Simulation summary

| crystal | space group | method | hole mass (harmonic mean over directions) [m_e] | largest spin moment on one atom [μB] |
|---|---|---|---|---|
| NaTlFe2S4 | C2 | optB86b-vdW+U | 0.610 | 3.526 |